Formula, System, Theory, Remark, Result
non-crystalline Ga-Zn oxide of metal composition Ga:Zn = 1:1, "O atom (bonded to 2 Ga and 1 Zn at 1.84 to 1.95 Å) (the higher in coupling of 2 such), defect-free, quenched sample 2", r2SCAN with semicore states, such values missed their lab check; a learned potential made the glass, NQCC C_Q for ¹⁷O 5.88 MHz
amorphous InGaZnO4 generated with a cooling rate of 3 K/ps, "O atom (bonded to 1 In and 2 Ga; 3.98 Å from the defect) at an O vacancy (charge +2; the missing O was bonded to 2 In and 2 Ga; nearest metals Ga at 2.0 Å, Ga at 2.3 Å, In at 2.5 Å, In at 2.5 Å and Ga at 3.0 Å)", r2SCAN, such values missed their lab check; a learned potential made the glass, NQCC C_Q for ¹⁷O 5.15 MHz; η (EFG) 0.44
amorphous In-Ga-Zn oxide (In:Ga:Zn = 1:1:2), "O atom (bonded to 2 In and 2 Zn at 1.98 to 2.13 Å), defect-free, quenched sample 2", LAK on r2SCAN geometries, "such values missed their lab check; a learned potential made the glass; the sign means little, as η is near 1", NQCC C_Q for ¹⁷O -1.62 MHz
a-Ga2O3, "O atom (bonded to 3 Ga at 1.90 to 1.93 Å) (the higher in coupling of 2 such), defect-free, quenched sample 2", r2SCAN with semicore states, such values missed their lab check; a learned potential made the glass, NQCC C_Q for ¹⁷O 6.48 MHz
non-crystalline In-Zn oxide of metal composition In:Zn = 1:2, "O atom (bonded to 1 In and 2 Zn at 1.91 to 2.07 Å), defect-free, quenched sample 1", HSE06 on r2SCAN geometries, such values missed their lab check; a learned potential made the glass, NQCC C_Q for ¹⁷O 3.90 MHz
non-crystalline In–Ga–Zn oxide with [In]:[Ga]:[Zn] = 5:1:6, "O atom (bonded to 1 In, 2 Ga and 1 Zn; 3.04 Å from the defect) at an O vacancy (charge 0; the missing O was bonded to 1 In, 1 Ga and 1 Zn; nearest metals Ga at 1.5 Å, Zn at 1.7 Å, In at 2.4 Å, Zn at 3.2 Å and In at 3.7 Å)", HSE06 on r2SCAN geometries, such values missed their lab check; a learned potential made the glass, NQCC C_Q for ¹⁷O -2.55 MHz
non-crystalline In–Ga–Zn oxide with [In]:[Ga]:[Zn] = 3:1:1, "O atom (bonded to 2 In and 2 Ga; to 2 In and 1 Ga without the defect; 2.98 Å from the defect) at interstitial H (charge -1; as a hydroxyl; nearest metals Ga at 2.5 Å, In at 2.7 Å, In at 3.0 Å, In at 3.0 Å and In at 3.3 Å)", HSE06 on r2SCAN geometries, "such values missed their lab check; a learned potential made the glass; it may ionize in a larger cell; metals trap two of the electrons, and in HSE06 such forms are almost never as stable as charge +1; includes a lasting rearrangement of the glass", NQCC C_Q for ¹⁷O 2.60 MHz
non-crystalline In–Ga–Zn oxide with [In]:[Ga]:[Zn] = 3:2:1, "O atom (bonded to 2 In and 2 Ga; 3.22 Å from the defect) at an O vacancy (charge 0; the missing O was bonded to 2 In and 1 Ga; nearest metals In at 1.8 Å, In at 2.3 Å, Ga at 2.6 Å, Ga at 3.0 Å and Ga at 3.3 Å)", HSE06 on r2SCAN geometries, such values missed their lab check; a learned potential made the glass; it may ionize in a larger cell, NQCC C_Q for ¹⁷O -2.87 MHz
non-crystalline In–Ga–Zn oxide with [In]:[Ga]:[Zn] = 4:2:3, "O atom (bonded to 1 In, 1 Ga and 1 Zn; 2.88 Å from the defect) at an O vacancy holding one H (charge +1; as H on metal; the missing O was bonded to 1 In, 1 Ga and 2 Zn; nearest metals Ga at 1.7 Å, Zn at 2.1 Å, In at 2.5 Å, Zn at 2.8 Å and Zn at 3.5 Å)", HSE06 on r2SCAN geometries, such values missed their lab check; a learned potential made the glass, NQCC C_Q for ¹⁷O 6.09 MHz
amorphous In-Ga oxide (In:Ga = 1:5), "O atom (neighbours Ga at 1.93 Å (which has 6 O), Ga at 1.99 Å (5 O), Ga at 2.16 Å (5 O), Ga at 2.20 Å (3 O); 2.96 Å from the defect) at an O vacancy holding one H (charge -1; as H on metal; the missing O was bonded to 1 In and 3 Ga; nearest metals Ga at 1.5 Å, Ga at 2.1 Å, Ga at 2.1 Å, In at 2.3 Å and In at 3.5 Å)", LAK on r2SCAN geometries, "such values missed their lab check; a learned potential made the glass; metals trap two of the electrons, and in HSE06 such forms are almost never as stable as charge +1", NQCC C_Q for ¹⁷O -3.17 MHz; η (EFG) 0.23
non-crystalline In–Ga–Zn oxide with [In]:[Ga]:[Zn] = 2:1:2, "O atom (bonded to 2 Ga and 1 Zn at 1.79 to 1.98 Å), defect-free, quenched sample 3", r2SCAN, such values missed their lab check; a learned potential made the glass, NQCC C_Q for ¹⁷O 2.75 MHz; η (EFG) 0.84
amorphous In-Ga-Zn oxide (In:Ga:Zn = 2:1:3), "O atom (bonded to 1 In and 3 Zn at 1.96 to 2.17 Å), defect-free, quenched sample 2", r2SCAN with semicore states, such values missed their lab check; a learned potential made the glass, NQCC C_Q for ¹⁷O -1.55 MHz